Computed values

When rubidium erbium copper sulfide (RbEr<sub>2</sub>Cu<sub>3</sub>S<sub>5</sub>) (space group Cmcm) is calculated with DFT (r2SCAN) (remark: 4f levels left out), the bandgap pressure coefficient α<sub>P</sub> is -32.8 meV/GPa, the calculated change in band gap per unit volumetric strain is 2.02 eV, the calculated logarithmic volume derivative of the minimum direct bandgap is -0.02 eV and the bulk modulus B is 61.7 GPa.
We ran DFT (r2SCAN) on scandium titanium nickel germanide (Sc<sub>2</sub>TiNi<sub>4</sub>Ge<sub>4</sub>) (space group Immm) and found that its N_3d(E<sub>F</sub>) of Sc in states/(eV·Sc atom) is 0.58, its N_3d(E<sub>F</sub>) of Ti in states/(eV·Ti atom) is 1.29, its N_3d(E<sub>F</sub>) of Ni in states/(eV·Ni atom) is 0.62, its N_4s(E<sub>F</sub>) of Ge in states/(eV·Ge atom) is 0.015 and its N_4p(E<sub>F</sub>) of Ge in states/(eV·Ge atom) is 0.29.